Calculated properties

BaSnS2 [P21/c], (010) surface, 6.0 Å film / HSE06@PBE / conduction band minimum below the vacuum level: 1.63 eV
W4S5Se3 [P3m1], neutral W interstitial, 36-atom cell / HSE06 (remark: doubtful: the step to a band edge, which was taken from another method's bands, may not hold here) / theoretical largest gap near E_F: 0.324 eV / theoretical energy separation between the highest filled and lowest empty states: 0.024 eV
Ni₃Ag [#221] / rSCAN (remark: doubtful: it includes the strain energy of another functional's geometry) / mixing energy relative to Ni and Ag in the Fm3̄m structure: 257.2 meV atom⁻¹
CoNiGeSi [P21/m], (010) surface, 6.5 Å film / PBEsol / D(E) averaged from about 0.2 eV below to about 0.2 eV above E_F: 0.726 states/eV per atom
GaAlSb2 [P-4m2], (100) surface, 19.6 Å film / PBE+D3 / conduction band minimum below the vacuum level: 4.03 eV
TlGaSeTe [Fmmm] / r²SCAN (remark: doubtful: it includes the strain energy of another functional's geometry) / enthalpy of formation: -0.55 eV atom⁻¹
ordered Sn₀.₅Ge₀.₅Se [#26], freestanding sheet, 2-layer stack / HSE06@PBE / theoretical band gap E_g: 1.33 eV
Fe₃Ni₂(0001) [#166], 8.1 Å thick film / r²SCAN / D(E) averaged from about 0.2 eV below to about 0.2 eV above E_F: 0.925 states/eV per atom / DOS spin polarization near E_F: -70.33 % / largest on-site spin moment: 3.254 μB